formula  symmetry  system  functional  remark  ΔEf [eV]
SnSiC2  P3m1  neutral Sn vacancy (site 2 of 2), 32-atom cell, from the pure elements  SevenNet-l3i5 (machine-learned potential)  -  5.48
Pb2Bi2Te5  P-3m1  neutral Pb interstitial, 36-atom cell, from the pure elements  DFT (LDA)  doubtful: it includes the strain energy of another functional's geometry  0.03
Sc2Pd3Al3  P-4m2  neutral Al(Sc) (next to 4 Al and 8 Pd), 32-atom cell, from the pure elements  DFT-r2SCAN  doubtful: it includes the strain energy of another functional's geometry  0.22
Cs2ScAgCl6  Fm-3m  neutral V(Cs), 30-atom cell, from the pure elements  AM05  doubtful: it includes the strain energy of another functional's geometry  5.47
Cd2SeTe  P2  neutral Te(Se) (site 2 of 2), 24-atom cell, from the pure elements  DFT-PBEsol  doubtful: it relaxed to a cell whose proportions differ from the given one's by over 8%  0.40
Bi2O2S  Fmmm  neutral Bi vacancy, 25-atom cell, from the pure elements  optB88-vdW  doubtful: it includes the strain energy of another functional's geometry  5.06
KInS2  R-3m  neutral O(i), 28-atom cell, from the pure elements  SevenNet-l3i5 (machine-learned potential)  -  -0.73
Al3As2Sb  P3m1  neutral Al(i), 24-atom cell, from the pure elements  DFT-r2SCAN  -  3.10
Cs2NbF6  P-3m1  neutral V(Cs), 27-atom cell, from the pure elements  PET-OMat-S (machine-learned potential)  -  1.87
TiSnS4  P-3m1  neutral V(S) (next to 3 Ti), 24-atom cell, from the pure elements  optB86b-vdW  doubtful: it includes the strain energy of another functional's geometry  2.66
corundum-type Ga2O3  -  neutral V(Ga), 40-atom cell, Ga-rich  WC  doubtful: it includes the strain energy of another functional's geometry  9.36
Ga2PAs  P3m1  neutral As(i), 36-atom cell, from the pure elements  PET-OMat-S (machine-learned potential)  -  3.27
PtPdTe4  P21/c  neutral Te-on-Pd antisite, 24-atom cell, from the pure elements  rev-vdW-DF2  doubtful  2.83
ZrTi3N4  Pm-3m  neutral Ti-on-Zr antisite, 32-atom cell, from the pure elements  DFT (LDA)  doubtful: it includes the strain energy of another functional's geometry  -0.16
Mg3CTe  Pm-3m  neutral Te vacancy, 40-atom cell, from the pure elements  DFT-PBE  doubtful: it includes the strain energy of another functional's geometry  2.87
VTiSi2  Pmmm  neutral Ti(V), 32-atom cell, from the pure elements  DFT-r2SCAN  -  -0.38
Ga5AlSb6  P2  neutral Al-on-Sb antisite (next to 1 Al and 3 Ga), 24-atom cell, from the pure elements  DFT-PBEsol  -  1.59
CdZnO2  P3m1  neutral Zn interstitial, 36-atom cell, from the pure elements  DFT-PBE  -  1.18
Na7Al3O8  P-1  neutral Na vacancy (site 4 of 7), 36-atom cell, from the pure elements  r²SCAN+rVV10  doubtful: it includes the strain energy of another functional's geometry  4.07
MnTe  Cmc21  neutral N(i), 32-atom cell, Mn-rich  PET-OMat-S (machine-learned potential)  doubtful  0.40
Si2CGe  R3m  neutral Ge vacancy, 28-atom cell, from the pure elements  AM05  doubtful: it includes the strain energy of another functional's geometry  -2.09
La2PdCuSb4  P-4m2  neutral Sb(Cu), 32-atom cell, from the pure elements  PET-OMAD-S (machine-learned potential)  -  0.97
TiNbCN  R3m  neutral V(Nb), 28-atom cell, from the pure elements  DFT-PBEsol  -  3.76
VMoN2  P-3m1  neutral v(N), 36-atom cell, from the pure elements  PET-OMAD-S (machine-learned potential)  -  2.49